{"formula": "Pd6Ag2B", "sg": "#225", "xc": "PET-MAD-S 1.6 (machine-learned potential)", "energy of formation [eV/atom]": -0.21}
{"formula": "RbAgSnCl6", "sg": "#149", "xc": "PBEsol", "energy of formation [eV/atom]": -1.14}
{"formula": "Zr8CuRuRh2", "sg": "#139", "xc": "vdW-DF3-opt2", "energy of formation [eV/atom]": -0.44}
{"formula": "double perovskite Sr2ZnMoO6", "sg": "#87", "xc": "PBEsol", "energy of formation [eV/atom]": -2.44}
{"formula": "ZrN", "sg": "#189", "xc": "RPA@r2SCAN", "energy of formation [eV/atom]": -1.50, "experimental value": "ZrN (Fm-3m): formation enthalpy = -1.894 eV/atom (298 K)"}
{"formula": "HfScIn", "sg": "#129", "xc": "rMS-RPBEl", "energy of formation [eV/atom]": -0.25}
{"formula": "TiNbGe", "sg": "#25", "xc": "HSE06", "remark": "doubtful: it includes the strain energy of another functional's geometry", "energy of formation [eV/atom]": -0.61}
{"formula": "BaMg3La2", "sg": "#123", "xc": "HSE06", "remark": "doubtful: it includes the strain energy of another functional's geometry", "energy of formation [eV/atom]": -0.12}
{"formula": "KGdPo2", "sg": "#194", "xc": "PBEsol", "energy of formation [eV/atom]": -1.13}
{"formula": "LuSeF", "sg": "#129", "xc": "LDA", "remark": "doubtful: it includes the strain energy of another functional's geometry", "energy of formation [eV/atom]": -2.91}
{"formula": "TiPdNiSn", "sg": "#216", "xc": "r2SCAN", "energy of formation [eV/atom]": -0.48}
{"formula": "TaNiCo4", "sg": "#216", "xc": "optB88-vdW", "energy of formation [eV/atom]": -0.11}
{"formula": "KMgZnBO3Cl2", "sg": "#146", "xc": "MS-B86bl", "energy of formation [eV/atom]": -2.06}
{"formula": "In7P3As4", "sg": "#160", "xc": "r2SCAN+rVV10", "remark": "doubtful: it includes the strain energy of another functional's geometry", "energy of formation [eV/atom]": -0.35}
{"formula": "CaYNi2", "sg": "#123", "xc": "BLYP", "remark": "doubtful: it includes the strain energy of another functional's geometry", "energy of formation [eV/atom]": -0.33}
{"formula": "Sr3La2O5Te", "sg": "P4/mmm", "xc": "SevenNet-l3i5 (machine-learned potential)", "remark": "doubtful: it relaxed to a cell whose proportions differ from the given one's by over 8%", "energy of formation [eV/atom]": -2.66}
{"formula": "LaZnSi", "sg": "#194", "xc": "r2SCAN+D4", "energy of formation [eV/atom]": -0.74}
{"formula": "NbZn2Si", "sg": "#123", "xc": "HSE06", "remark": "doubtful: it includes the strain energy of another functional's geometry", "energy of formation [eV/atom]": -0.17}
{"formula": "CsRb3Fe2O4", "sg": "#38", "xc": "PBEsol", "energy of formation [eV/atom]": -1.09}
{"formula": "Sc3Al2AgSe8", "sg": "#160", "xc": "r2SCAN", "energy of formation [eV/atom]": -1.40}
{"formula": "Co2Pt2CuAl", "sg": "P4mm", "xc": "optB86b-vdW", "remark": "doubtful: it includes the strain energy of another functional's geometry", "energy of formation [eV/atom]": -0.18}
{"formula": "Sr2SeH2", "sg": "#139", "xc": "MS2", "energy of formation [eV/atom]": -1.24}
{"formula": "Rb2SICl3Br2", "sg": "Fmm2", "xc": "MACE-MPA-0+D3(BJ) (machine-learned potential)", "energy of formation [eV/atom]": -1.16}
{"formula": "NbB2", "sg": "#194", "xc": "r2SCAN", "energy of formation [eV/atom]": -0.69, "experimental value": "NbB2 (P6/mmm): formation enthalpy = -59 kcal/mol (298 K)"}
{"formula": "ZrTiVS6", "sg": "P3m1", "xc": "HSE06+D3(BJ)", "energy of formation [eV/atom]": -1.47}
{"formula": "MgScTi", "sg": "P3m1", "xc": "PBEsol", "energy of formation [eV/atom]": 0.09}
{"formula": "CaCo2SiPb", "sg": "#107", "xc": "PBEsol", "energy of formation [eV/atom]": -0.29}
{"formula": "InGa3P2As2", "sg": "#160", "xc": "HSE06", "remark": "doubtful: it includes the strain energy of another functional's geometry", "energy of formation [eV/atom]": -0.41}
{"formula": "Ti2Cr2CN", "sg": "Imma", "xc": "SCAN+rVV10", "energy of formation [eV/atom]": -0.94}
{"formula": "SrAuO2", "sg": "#12", "xc": "PBEsol", "energy of formation [eV/atom]": -1.58}
{"formula": "In5PAs3Sb", "sg": "#160", "xc": "r2SCAN+D3(BJ)-ATM", "energy of formation [eV/atom]": -0.31}
{"formula": "Ga2Al2P3As", "sg": "#25", "xc": "PBEsol", "energy of formation [eV/atom]": -0.45}